First-principles data

Compound & Case & Theory & Remark & E$_{kin}$,⊥(GeH$_{2}$SiF$_{3}$) at t = 625.3 fs [eV] & E$_{kin}$,⊥(GeH$_{2}$SiF$_{3}$) at t = 712.3 fs [eV] & E$_{kin}$,⊥(GeH$_{2}$SiF$_{3}$) at t = 790.3 fs [eV] \\
\hline
Si0.5Ge0.5(100)-(2×1), with one H on each dimer atom, then modified (added HF: 4.9 per nm²) & recoil ejection of GeH2SiF3 from the surface, kick along the outward normal to the group GeH2SiF3 as a whole, which has 1 Ge-Si bond to the surface and whose Ge lies 1.66 Å below the highest atom, 1.22 nm² cell at 0 K, one trajectory after a recoil of 4.507 eV & r2SCAN molecular dynamics & may be off, as the trajectory didn't conserve energy well & 0.19 & 0.33 & 0.34 \\